First-principles data

With r2SCAN+rVV10, we obtain for Be(N3)Br (space group C2/m) a computed least direct gap of 4.39 eV.